CdP2 in Pna21 by PET-OMat-S (machine-learned potential) => energy of formation -0.12 eV/atom
SnCdGe2O7 in C2 by PBE (remark: doubtful: it includes the strain energy of another functional's geometry) => energy of formation -1.52 eV/atom
InScO3 in R3c by MACE-MPA-0+D3(BJ) (machine-learned potential) => energy of formation -2.76 eV/atom
ordered MgSn0.5Si0.5N2 in I-4 by PBE (remark: doubtful: it includes the strain energy of another functional's geometry) => energy of formation -0.71 eV/atom
MnHgSSe in R3m by PET-OMat-S (machine-learned potential) => energy of formation -0.41 eV/atom
Mn2LuSi2 in I4/mmm by PBEsol => energy of formation -0.66 eV/atom
ordered In0.25Al0.75N in P3m1 by WC (remark: doubtful: it includes the strain energy of another functional's geometry) => energy of formation -1.06 eV/atom
TiBiO3 in R3m by TPSS (remark: doubtful: it includes the strain energy of another functional's geometry) => energy of formation -2.07 eV/atom
altaite (PbTe) by r2SCAN+rVV10 => energy of formation -0.51 eV/atom; vs expt.: formation enthalpy -70.7 kJ/mol, or -0.366 eV/atom (298 K)
ordered In0.875Ga0.125N in P3m1 by PET-OMAD-S (machine-learned potential) => energy of formation -0.06 eV/atom
La2ScAlO6 in P4/mmm by PBE => energy of formation -3.28 eV/atom
VTi3C2N2 in Cm by optB88-vdW (remark: doubtful: it includes the strain energy of another functional's geometry) => energy of formation -1.34 eV/atom
ordered EuHf0.5Zr0.5O3 in Fm-3m by PBE+U => energy of formation -3.70 eV/atom
PbTiO3 in Imma by MACE-MPA-0 (machine-learned potential) => energy of formation -2.43 eV/atom; vs expt.: PbTiO3 (macedonite, P4mm): formation enthalpy -1198.7 kJ/mol (298.15 K)
MgCuZn4O6 in P3m1 by PBEsol (remark: doubtful: it includes the strain energy of another functional's geometry) => energy of formation -1.54 eV/atom
VNb4N5 in R-3m by SCAN (remark: doubtful: it includes the strain energy of another functional's geometry) => energy of formation -1.11 eV/atom
ordered Hg0.25Zn0.75Se0.5Te0.5 in Pm by LDA (remark: doubtful: it includes the strain energy of another functional's geometry) => energy of formation -0.41 eV/atom
CuAl in P-6m2 by BLYP => energy of formation -0.13 eV/atom; vs expt.: CuAl (C2/m): formation enthalpy -9.8 kcal/mol, or -0.212 eV/atom (298 K)
CoP in Fm-3m by r²SCAN => energy of formation 0.03 eV/atom; vs expt.: CoP (orthorhombic, Pnma): formation enthalpy -30 kcal/mol (298 K)
ordered AlTe0.5S0.5 in R-3m by PBEsol => energy of formation -0.34 eV/atom
ordered CdSe0.5Te0.5 in P3m1 by PBE => energy of formation -0.52 eV/atom
NiIr5Ti4 in P4/mmm by MACE-MPA-0 (machine-learned potential) => energy of formation -0.69 eV/atom
Sn2CGe in R3m by PBE+D3 => energy of formation 0.38 eV/atom
SnScY in I4/mmm by r²SCAN => energy of formation -0.77 eV/atom
GaSbSeTe2 in Imm2 by PBEsol => energy of formation -0.12 eV/atom
Hg2CrO4 in I4/mmm by WC (remark: doubtful: it includes the strain energy of another functional's geometry) => energy of formation -1.01 eV/atom
Hf3NbS8 in I-42m by PBEsol => energy of formation -1.20 eV/atom
AlInZn3O6 in R3m by PBEsol => energy of formation -1.86 eV/atom
HfSi3O8 in P3m1 by LDA (remark: doubtful: it includes the strain energy of another functional's geometry) => energy of formation -3.07 eV/atom
PbCd3S3Se in P3m1 by PBE => energy of formation -0.55 eV/atom
BaMgSn2O6 in P4/mmm by r²SCAN => energy of formation -2.09 eV/atom
GaAl5N6 in P3m1 by r²SCAN => energy of formation -1.47 eV/atom